First-principles data

| Formula | Space group | Case | Functional | Remark | Result | measured |
|---|---|---|---|---|---|---|
| Si₃H₈ adsorbate on Si-terminated NbSi₂(101̄2) bearing 6.5 Br atoms nm⁻² | - | surface cell area 1.53 nm² | r²SCAN+rVV10//rev-vdW-DF2 | a rough estimate, and no saddle | energy for the molecule to squeeze through the adlayer, with the gas-phase molecule as zero 0.83 eV | - |
| AlN in the NaCl (B1) structure containing 6.25% magnesium and 2.08% tungsten on the metal sites | - | relaxed lattice parameters and positions (zero stress), one Al₄₄Mg₃WN₄₈ SQS, no configurational averaging | HSE06 on r²SCAN+rVV10 geometries | not checked against measurements | valence-band-edge shift from the wurtzite phase, referenced to the anions 0.61 eV; ΔEc relative to wurtzite (anion-aligned) -0.02 eV | - |
| NH-terminated TiN(111) (1 ML of NH on the sites of the next N layer) | - | surface N atom (bonded to H and 3 Ti, and to Zn of the adsorbate; 0.1 Å above the adsorbate-free surface's top heavy atom; one of 2 alike) beside the adsorbed product of the step N-H* + ZnEt2 → N-ZnEt* + C2H6, coverage = 1.08/nm2 | r²SCAN+rVV10 | an idealized termination; the product may have lower forms | N–H bond length 1.02 angstrom; distance from N to its nearest bonded Ti neighbour 2.06 angstrom; largest bonded N–Ti distance 2.11 angstrom; r(N_surf–Zn_ads) 2.25 angstrom | - |
| β-Ga₂O₃ (C2/m) with substitutional Te_Ga at a concentration of 1.6×10²¹ cm⁻³ (4.17% of Ga sites) | - | periodically repeated neutral dopants, site with 6 O neighbors and point symmetry m, r2SCAN lattice constants of the pristine host, no SOC | r²SCAN | not checked against measurements; another form is close in energy, and other methods may prefer it | calculated centre of gravity of the minority-spin impurity band in the band gap above the top of the valence band 1.27 eV; calculated bottom of the dopant-induced minority-spin band in the bandgap, referenced to the top of the valence band 0.99 eV; calculated in-gap IB maximum, E_max − Ev (minority spin) 1.35 eV; band filling of the minority-spin impurity states in the gap 100 %; projection of the spin-down (minority) in-gap impurity band onto the Te atom 25 %; projection of the spin-down (minority) in-gap impurity band onto the atoms adjacent to Te 61 % | - |
| beta-trisilicon tetranitride | P6₃/m, #176 | C(N)-V(N), at N sites with 3 Si neighbors (average 1.74 Å) and 3 Si neighbors (average 1.74 Å), spin moment 1 μB in the -1 charge state and 0 μB in the -2 charge state, with the -1 charge state in a metastable structure | HISS + one-dimensional multiphonon theory with HSE06 coupling | the pair isn't bound at some charges; depends on where the coupling is taken; such values missed their lab check badly, and real capture can be far faster | direct multiphonon electron capture cross-section at 300 K, charge state -1 3.1e-22 cm² | - |
| O interstitial at the SiO₂/Si₀.₇₅Ge₀.₂₅(001) interface (Si₀.₇₅Ge₀.₂₅ strained to Si) | - | 1.7 Å into the Si₀.₇₅Ge₀.₂₅ from interface 1, 3 Si neighbours at charge +2, 2 Si at charge 0 | TASK | one site in one model; one charge is only metastable; its rebonding leaves an atom further out short of a bond; the same calculation in HSE06 missed its lab check | +2/+1 CTL relative to the Si₀.₇₅Ge₀.₂₅ VBM -0.32 eV; +1/0 CTL relative to the Si₀.₇₅Ge₀.₂₅ VBM -1.86 eV | - |
| the reaction MeCpH* → (MeCp)* + H* on Ir(100) | - | MeCpH: 1-methylcyclopentadiene | r²SCAN+rVV10//rev-vdW-DF2 | not checked against measurements | surface reaction energy ΔE, each adsorbate in its own cell -0.86 eV | - |
| low-density non-crystalline InGaZnO₄ (mass density 4.75 g/cm³) | - | Zn atom (bonded to 4 O; 3.44 Å from the defect) at an O vacancy with one H 4.3 Å away (charge +1; as H on metal; the missing O was bonded to 2 In and 1 Ga; the metals nearest to the vacant site are Ga at 1.9 Å, In at 2.4 Å, In at 2.9 Å, Zn at 3.3 Å and Zn at 4.0 Å) | HSE06 on r²SCAN geometries | such values missed their lab check; a learned potential made the glass | C_Q(⁶⁷Zn) -32.6 MHz | - |
| gaseous InCl(OtBu) | - | name: (tert-butoxo)chloroindium | binary-encounter-Bethe (BEB) theory on Hartree-Fock orbitals with an ωB97M-V threshold | this method missed its lab check | maximum total EI cross section 18.5 Å² | - |
| amorphous Hf2Si2O5N2 | - | one H2 molecule, at one cell's lowest site, centred 2.18 Å from the nearest atom of the undisturbed glass, closest contact H to Hf 2.20 Å | r²SCAN on r²SCAN+rVV10 geometries | not checked against measurements; a learned potential made the glass | energy of solution from the gas phase (negative if energetically favourable) 0.00 eV | - |
| amorphous indium gallium zinc oxide with an atomic ratio of In:Ga:Zn = 1:3:6 | - | Ga atom (bonded to 4 O; 3.60 Å from the defect) at an O vacancy (charge 0; the missing O was bonded to 1 Ga and 3 Zn; nearest metals Zn at 1.7 Å, Zn at 1.7 Å, Zn at 1.9 Å, Ga at 2.1 Å and Ga at 3.3 Å) | r²SCAN | not checked against measurements; a learned potential made the glass; with the core hole its sign may differ | ΔEB(Ga 1s, initial state) with respect to the pristine-film Ga average -0.25 eV; initial-state Ga 1s core-level binding energy shift relative to the same atom in the defect-free structure 0.05 eV | - |
| α-quartz SiO₂(0001) with 9.7 geminal SiOH/nm² | - | band of the symmetric Si-O stretch of OH bonded to Si (2 modes per cell) at the reacting site before the step O-H* + HfCl4 → O-HfCl3* + HCl, cell area 1.4 nm² | PBEsol | not checked against measurements; less sure, as it couples to atoms that were held | IR band intensity per simulation cell (electric field along the surface normal) 110 km/mol | - |
| amorphous indium gallium zinc oxide with an atomic ratio of In:Ga:Zn = 4:1:1 | - | O atom (bonded to 1 In and 2 Zn; 2.51 Å from the defect) at interstitial H (charge -1; as H on metal; nearest metals Ga at 1.6 Å, Zn at 1.8 Å, In at 2.5 Å, Zn at 2.7 Å and Ga at 3.1 Å) | LAK on r²SCAN geometries | such values missed their lab check; a learned potential made the glass; usually not the lowest form at this charge; includes a lasting rearrangement of the glass | NQCC C_Q for ¹⁷O 4.48 MHz | - |
| monoclinic gallia | - | Ca(Ga)-V(Ga), 4-fold O-coordinated Ga site (mean distance 1.84 Å) and 6-fold O-coordinated Ga site (mean distance 2.00 Å), total magnetic moment 1 μB for q = +1 and 2 μB for q = 0 | DD-r²SCAN + one-dimensional multiphonon theory with HSE06 coupling | the same atoms are lower as another defect; the spin is unsure; may be a broken-symmetry spin state; the carrier's state changes on the way, so the curve is extrapolated; from an extrapolated curve; other routes probably dominate; such values missed their lab check badly, and real capture can be far faster | direct multiphonon electron capture cross-section at 300 K, charge state +1 1.4e-23 cm² | - |
| outward migration of sulfur at the Si/Ti-terminated (0001) surface of Ti₅Si₃ | - | 2.1 sulfur atoms per square nanometer, reaching the best surface site from the best buried site no deeper than 2.15 Å | r²SCAN+rVV10 + harmonic transition-state theory on rescaled rev-vdW-DF2 geometries and vibrations | not checked against measurements; the slab may have a lower magnetic state | log₁₀(k/s⁻¹) at 200 °C -17.9; log₁₀(k/s⁻¹) at 300 °C -12.5; log₁₀(k/s⁻¹) at 400 °C -8.7 | - |
| hydroxylated anatase TiO₂(001) surface (4.7 terminal OH/nm²) | - | surface Ti atom (bonded to 4 O, and to O of the adsorbate; 1.5 Å below the adsorbate-free surface's top heavy atom) beside reacted MeCHO (turned into C2H5O2 (with OH from the slab, on Ti)), coverage = 0.78/nm2 | PBEsol ΔSCF on r²SCAN+rVV10 geometries | the real surface's full reconstruction is left out; its calibration, in a metal, may not carry over; other products may be lower; less sure for a transition metal in a compound | Ti 2p3/2 binding energy (referenced to the vacuum level of the adsorbate-free surface, calibrated to one measured line) 462.69 eV | - |
| amorphous indium gallium zinc oxide with an atomic ratio of In:Ga:Zn = 5:1:3 | - | O atom (bonded to 1 In and 3 Zn; 3.98 Å from the defect) at interstitial H (charge -1; as a hydroxyl; nearest metals In at 2.5 Å, In at 2.5 Å, Zn at 2.5 Å, In at 2.6 Å and In at 2.7 Å) | HSE06 on r²SCAN geometries | such values missed their lab check; a learned potential made the glass; it may ionize in a larger cell; metals trap two of the electrons, and in HSE06 such forms are almost never as stable as charge +1; includes a lasting rearrangement of the glass | NQCC C_Q for ¹⁷O 2.16 MHz | - |
| a-ZrO₂/a-Al₂O₃ stack | - | O atom (bonded to 1 Al at 1.76 Å and 2 Zr at 2.00 to 2.39 Å; 2.1 Å from the defect's centre; 0.4 Å into the amorphous ZrO2 from the interface) at an O vacancy (charge +1; spin moment 1 μB; 0.5 Å into the amorphous Al2O3 from the interface) in a stack | PBEsol ΔSCF on HSE06 geometries | atoms' shifts narrowly missed their lab check; one small model of the interface; the mean of any spin-split line | O 1s CLS vs. the same atom with the defect absent 0.24 eV | - |
| one C atom on free-standing graphene with a divacancy rebuilt as three pentagons and three heptagons | - | activated complex for permeation | r²SCAN+rVV10 | bonds of the sheet break open; changing places with one of the sheet's atoms may be far easier | distance from the midplane of the sheet 0.00 angstrom; Bader effective charge of C -0.52 e; μ_C (PAW sphere) 0.54 Bohr magnetons; shortest distance from the guest C to the sheet's C 1.31 Å; maximum atomic displacement in the sheet 0.47 angstrom; net spin moment 1 Bohr magnetons | - |
| zincite (zinc(II) oxide) | - | point defect Ni(Zn), M_tot = 3 μ_B at q = +1, M_tot = 2 μ_B at q = 0 | DD-r²SCAN | - | (0/+) defect level above the top of the valence band 1.28 eV; (0/+) defect level below the bottom of the conduction band 2.07 eV | ZnO (P63mc): defect level below the conduction band = 0.036 eV (single crystal, for Ni, donor, Ni 7.0e17 cm-3, Hall effect vs temperature) |
| perovskite SrZrO₃ supercell of 8 formula units with 1 Zr replaced by Sr and 1 O removed | - | most stable configuration found, fully relaxed, P1 symmetry, pseudocubic a ≤ b ≤ c | r²SCAN+rVV10 | this method missed its lab check; the cell is polar, so this may be a frozen ferroelectric's response | a-axis soft-mode frequency 69 cm-1; soft-mode frequency ωs in the b direction 196 cm-1; soft-mode frequency along the c axis 211 cm-1; relative weight of the soft mode in the phonon part of the permittivity (E ∥ a) 0.08; Δε_soft/ε_ion along b 0.11; soft-mode dielectric strength normalised to the sum over all polar phonons (E ∥ c) 0.09 | - |
| MgZnSe2 | P-4m2 | N on Se's site, an ordered alloy | r²SCAN+rVV10 with HSE06 band edges + a polaron self-interaction correction | may be too deep; the host's gap may be too narrow; this method missed its lab check | (-/0) defect level above the top of the valence band 0.53 eV; (-/0) defect level below the bottom of the conduction band 2.41 eV | - |
| layered hexagonal (held flat) AlN with B on 12.5% of the cation sites and Gd on 12.5% of the cation sites | - | stress-free, one quasi-random Al36B6Gd6N48 cell | PBEsol | not checked against measurements | unit-cell parameter a 3.398 angstrom; unit-cell edge c 4.258 angstrom | - |
| 1L SnGeSeTe (SnS-type, top Ge/Te, bottom Sn/Se) | - | structural relaxation initialized in a polar state | r²SCAN+rVV10 | not checked against measurements | d_min(Sn–Se) for Sn with CN = 5 2.81 angstrom; maximum Sn-Se distance for Sn with 5 neighbors 3.34 angstrom; Sn-Te distance for Sn with 5 neighbors 2.90 angstrom; Ge-Se distance for Ge with 5 neighbors 2.51 angstrom; d_min(Ge–Te) for Ge with CN = 5 2.83 angstrom; maximum Ge-Te distance for Ge with 5 neighbors 3.34 angstrom | - |